Computed values

Within r2SCAN+rVV10, CeNa2Br6 (R-3) is found to have a band gap pressure coefficient of -61.4 meV/GPa, a calculated band gap volume deformation potential of 0.79 eV, a calculated dE_g^dir/d ln V of 0.78 eV and a bulk modulus of elasticity of 12.8 GPa.
Ga4Ir2CoY (R-3m) was studied in r²SCAN, where its rigidity modulus equals 53.2 GPa, its Young's modulus of elasticity equals 141 GPa, its Poisson's ratio equals 0.32, its crystallographic density D_x equals 10.5 g/cm3, its bulk modulus of elasticity equals 128 GPa and its universal anisotropic index equals 2.4.
Within r²SCAN, Ga3Pd4MgCa2 (P-4m2) is found to have a n(Pd 4d) per atom summed over filled states of 9.4, an occupied Pd 4d band center relative to the Fermi level of -3.47 eV, a n(Ga 4s) per atom summed over filled states of 1.4, an occupied Ga 4s band center relative to the Fermi level of -6.54 eV, a n(Ga 4p) per atom summed over filled states of 2.5 and an occupied Ga 4p band center relative to the Fermi level of -2.80 eV.
SrBa5As4 (Immm) was studied in r2SCAN+rVV10, where its Bader volume averaged over Ba sites equals 34.9 Å³, its Bader volume averaged over Sr sites equals 23.2 Å³ and its Bader volume averaged over As sites equals 52.7 Å³.
Within r2SCAN+rVV10, ThCs2Cl6 (P-3m1) is found to have a m*_DOS (electrons) of 19 m_e, an effective conduction band density of states (300 K) of 2e+21 per cm³, an energy offset of the second conduction band from the first of 0.13 eV, a m_h* of 3.8 m_e, a DOS effective mass m*_DOS (holes) of 8.7 m_e and a 300 K effective density of valence-band states N_V of 6.4e+20 per cm³.
rubidium tetrachloroferrate(III) (Pnma) was studied in r2SCAN+U+rVV10, where its Bader volume averaged over Rb sites equals 29.6 Å³, its Bader volume averaged over Fe sites equals 11.0 Å³ and its Bader volume averaged over Cl sites equals 34.4 Å³.
Within r²SCAN, BiAg4P10 (R3m) is found to have a real permittivity ε′ at 633 nm of 11 and an imaginary dielectric function ε_2(633 nm) of 7.5.
Within r²SCAN, Sn2CoSc2 (I41/amd) is found to have a n(Sc 3d) per atom summed over filled states of 2.0, an occupied Sc 3d band center relative to the Fermi level of -2.09 eV, a n(Co 3d) per atom summed over filled states of 8.0, an occupied Co 3d band center relative to the Fermi level of -2.04 eV, a n(Sn 5s) per atom summed over filled states of 1.4 and an occupied Sn 5s band center relative to the Fermi level of -8.29 eV.